Calculated properties

Compound  Symmetry  Theory  Result
cubic Gd2TcGa6  Fm-3m, cubic  DFT (r2SCAN)  Im ε_inter at ħω = 3 eV 18; Im ε_inter at ħω = 5 eV 12
hexagonal Nb3VSe6  P6322, hexagonal  DFT (r2SCAN)  magnetization M 0.2 Bohr magnetons per atom
tetragonal Zr5S4  I4/m, tetragonal  DFT (r2SCAN)  shear modulus G 23.1 GPa; E 64.2 GPa; Poisson's ratio σ 0.39; D_calc 5.24 g/cm3; bulk modulus (K) 94.5 GPa; elastic anisotropy index Aᵁ 29
tetragonal Sr2Eu2SnF10  I4/mmm, tetragonal  DFT (r2SCAN)  magnetization M 0.9 Bohr magnetons per atom
hexagonal GaHfTa2N2  P63/mmc, hexagonal  DFT (r2SCAN)  free-carrier plasma energy without interband screening 4.33 eV; smallest principal value of unscreened ħω_p 3.09 eV; lowest plasmon frequency 19.12 eV; α_s (opaque sample) 42 %; luminous transmittance of a 10 nm thick film 16 %; hyperbolic bandwidth 0.00 eV
rhombohedral Ga3Sn(BO3)4  R32, rhombohedral  DFT (r2SCAN)  mean atoms-in-molecules (AIM) charge on Ga 2.09 e; mean atoms-in-molecules (AIM) charge on Sn 2.00 e; mean atoms-in-molecules (AIM) charge on B 2.43 e; mean atoms-in-molecules (AIM) charge on O -1.50 e
hexagonal LaPt2Zn3  P6/mmm, hexagonal  DFT (r2SCAN)  magnitude of C_Q(Zn) 24.1 MHz; highest-frequency Zn NQR line 6.81 MHz
CdMoPoO6  P-421m  r2SCAN+rVV10 shifted to the HSE06 gap  long-wavelength refractive index 2.20; clamped-ion dielectric permittivity ε(∞) 4.83; real part of the complex refractive index at 589 nm 2.27; birefringence in the long-wavelength limit 0.084; birefringence (λ = 589 nm) 0.098; Abbe number V_d 23